Calculated properties

Formula & Space group & Theory & Remark & Alloy formation enthalpy from the R$\bar{3}$m parent compounds CsRhSe$_{2}$ and CsRhS$_{2}$ [meV per atom] \\
\hline
Cs$_{2}$Rh$_{2}$SSe$_{3}$ & Cm & r²SCAN+SOC & doubtful: it includes the strain energy of another functional's geometry & 6.790 \\